Crystal	Space group	System	Functional	Remark	Result
4H-carborundum	No. 186	carbon-site fluorine adjacent to a carbon vacancy (FC–VC), 4H polytype, charge +2, spin 1/2, on the quasi-cubic site of C and the quasi-cubic site of C, about C1 symmetry, nucleus: F with 2 Si at 1.88 to 1.90 Å, part of the defect, 3.73 Å from the atom with the most spin	r²SCAN on HSE06 geometries	rough, as it's sensitive to the k-mesh; in a test radical the isotropic part was over 25% off the all-electron value	¹⁹F isotropic hfc constant -34.9 MHz; ¹⁹F axial hyperfine parameter (A∥ − a$_{iso}$)/2 1.67 MHz
low quartz (silicon dioxide)	-	oxygen-site carbon adjacent to the fluorine interstitial (C$_\text{O}$–F$_\text{i}$), charge 0, spin 1/2, about C1 symmetry, nucleus: F with 1 C at 1.36 Å, part of the defect, 1.36 Å from the atom with the most spin	r²SCAN on HSE06 geometries	in a test radical the isotropic part was over 25% off the all-electron value	¹⁹F isotropic hfc constant 206 MHz; ¹⁹F axial hyperfine parameter (A∥ − a$_{iso}$)/2 223 MHz
monoclinic gallia	-	oxygen-site fluorine adjacent to oxygen-site nitrogen (FO–NO), charge +1, spin 1/2, on the O site with 3 Ga at a mean 1.91 Å and the O site with 3 Ga at a mean 1.87 Å, about C1 symmetry, nucleus: F with 2 Ga at 1.92 to 2.17 Å, part of the defect, 2.89 Å from the atom with the most spin	PBEsol on HSE06 geometries	in a test radical the isotropic part was over 25% off the all-electron value	¹⁹F isotropic hfc constant -6.59 MHz; ¹⁹F axial hyperfine parameter (A∥ − a$_{iso}$)/2 6.45 MHz
monoclinic indium gallium zinc oxide	No. 10	oxygen-site fluorine adjacent to the fluorine interstitial (F$_\text{O}$–F$_\text{i}$), Ga and Zn ordered in rows, charge +1, spin 1/2, on the O site with 2 Ga and 2 Zn at a mean 1.99 Å, about C1 symmetry, nucleus: F with 1 Ga at 1.83 Å, part of the defect, 4.05 Å from the atom with the most spin	HSE06	in a test radical the isotropic part was over 25% off the all-electron value	¹⁹F isotropic hfc constant -1.77 MHz; ¹⁹F axial hyperfine parameter (A∥ − a$_{iso}$)/2 1.20 MHz
monoclinic hafnium dioxide	-	fluorine interstitial adjacent to the hydrogen interstitial (F$_\text{i}$–H$_\text{i}$), charge +1, spin 1/2, about C1 symmetry, nucleus: F with 2 O at 2.12 to 2.29 Å and 3 Hf at 2.22 to 2.48 Å, part of the defect, 2.12 Å from the atom with the most spin	r²SCAN on HSE06 geometries	in a test radical the isotropic part was over 25% off the all-electron value	¹⁹F isotropic hfc constant 335 MHz; ¹⁹F axial hyperfine parameter (A∥ − a$_{iso}$)/2 161 MHz
diamond (carbon)	-	fluorine on a lattice site (FC), charge +2, spin 1/2, about C3v symmetry, nucleus: F with 1 C at 1.46 Å, part of the defect, 1.95 Å from the atom with the most spin	PBEsol on HSE06 geometries	in a test radical the isotropic part was over 25% off the all-electron value	¹⁹F isotropic hfc constant 2913 MHz; ¹⁹F axial hyperfine parameter (A∥ − a$_{iso}$)/2 2.77 MHz
wurtzite GaN	P63mc	interstitial F, charge 0, spin 1/2, about Cs symmetry, nucleus: F with 1 Ga at 1.87 Å and 1 N at 2.14 Å, part of the defect, 2.14 Å from the atom with the most spin	PBEsol on HSE06 geometries	this charge is never the stable one; in a test radical the isotropic part was over 25% off the all-electron value	¹⁹F isotropic hfc constant 260 MHz; ¹⁹F axial hyperfine parameter (A∥ − a$_{iso}$)/2 169 MHz
HfSiO4	I41/amd	F on O's site, charge 0, spin 1/2, about Cs symmetry, nucleus: F with 2 Hf at 2.09 to 2.24 Å and 1 O at 2.39 Å, part of the defect, 2.56 Å from the atom with the most spin	HSE06	this charge is never the stable one; in a test radical the isotropic part was over 25% off the all-electron value	¹⁹F isotropic hfc constant -1.25 MHz; ¹⁹F axial hyperfine parameter (A∥ − a$_{iso}$)/2 1.59 MHz
zincblende SiGe	-	fluorine interstitial (F$_\text{i}$), an ordered alloy, charge 0, spin 1/2, about Cs symmetry, nucleus: F with 1 Si at 1.64 Å, part of the defect, 2.2 Å from the atom with the most spin	HSE06	this charge is never the stable one; in a test radical the isotropic part was over 25% off the all-electron value	¹⁹F isotropic hfc constant 457 MHz; ¹⁹F axial hyperfine parameter (A∥ − a$_{iso}$)/2 16.1 MHz
wurtzite ZnO	P63mc	F on O's site next to N on O's site, charge +1, spin 1/2, about Cs symmetry, nucleus: F with 4 Zn at 2.15 to 2.24 Å, part of the defect, 3.21 Å from the atom with the most spin	PBEsol on HSE06 geometries	in a test radical the isotropic part was over 25% off the all-electron value	¹⁹F isotropic hfc constant -11.5 MHz; ¹⁹F axial hyperfine parameter (A∥ − a$_{iso}$)/2 0.33 MHz
diamond cubic Si	Fd-3m	C on Si's site next to interstitial F, charge 0, spin 1/2, about Cs symmetry, nucleus: F with 2 Si at 1.75 to 1.83 Å, part of the defect, 1.83 Å from the atom with the most spin	HSE06	this charge is never the stable one; probably depends on the cell's size; rough, as it's sensitive to the k-mesh; in a test radical the isotropic part was over 25% off the all-electron value	¹⁹F isotropic hfc constant 193 MHz; ¹⁹F axial hyperfine parameter (A∥ − a$_{iso}$)/2 6.67 MHz
alpha-aluminium oxide	-	oxygen-site fluorine adjacent to the hydrogen interstitial (F$_\text{O}$–H$_\text{i}$), charge +1, spin 1/2, about C1 symmetry, nucleus: F with 4 Al at 1.93 to 2.20 Å and 1 H at 2.01 Å, part of the defect, 2.01 Å from the atom with the most spin	r²SCAN on HSE06 geometries	this charge is never the stable one; in a test radical the isotropic part was over 25% off the all-electron value	¹⁹F isotropic hfc constant 318 MHz; ¹⁹F axial hyperfine parameter (A∥ − a$_{iso}$)/2 60.1 MHz
baddeleyite (zirconium oxide)	-	oxygen-site fluorine adjacent to the hydrogen interstitial (F$_\text{O}$–H$_\text{i}$), charge +1, spin 1/2, on the O site with 3 Zr at a mean 2.09 Å, about C1 symmetry, nucleus: F with 3 Zr at 2.21 to 2.29 Å, 1 H at 2.31 Å and 1 O at 2.49 Å, part of the defect, 2.23 Å from the atom with the most spin	PBEsol on HSE06 geometries	this charge is never the stable one; in a test radical the isotropic part was over 25% off the all-electron value	¹⁹F isotropic hfc constant -2.21 MHz; ¹⁹F axial hyperfine parameter (A∥ − a$_{iso}$)/2 3.23 MHz
orthorhombic disilicon dinitride oxide	No. 36	oxygen-site fluorine adjacent to the hydrogen interstitial (F$_\text{O}$–H$_\text{i}$), charge -1, spin 1/2, about Cs symmetry, nucleus: F with 2 Si at 1.90 to 1.94 Å, part of the defect, 1.9 Å from the atom with the most spin	DD-PBE0 on HSE06 geometries	this charge is never the stable one	¹⁹F isotropic hfc constant 299 MHz; ¹⁹F axial hyperfine parameter (A∥ − a$_{iso}$)/2 130 MHz; site spin magnetisation (Voronoi-cell integration) 0.074 electrons
monoclinic hafnium zirconate	No. 7	oxygen-site fluorine adjacent to the hydrogen interstitial (F$_\text{O}$–H$_\text{i}$), polar orthorhombic phase, Hf and Zr in alternate (001) planes, charge +1, spin 1/2, on the O site with 1 Hf and 2 Zr at a mean 2.11 Å, about C1 symmetry, nucleus: F with 2 Zr at 2.20 to 2.30 Å, 1 Hf at 2.25 Å and 1 O at 2.46 Å, part of the defect, 2.2 Å from the atom with the most spin	DD-PBE0 on HSE06 geometries	this charge is never the stable one	¹⁹F isotropic hfc constant -2.98 MHz; ¹⁹F axial hyperfine parameter (A∥ − a$_{iso}$)/2 7.39 MHz; site spin magnetisation (Voronoi-cell integration) 0.016 electrons